DFT results

crystal; case; theory; outer atoms move out from slab middle (Bi) [Å]
Heusler BiPd2Y(111); a half-occupied layer of Bi termination above Pd; r2SCAN; -0.11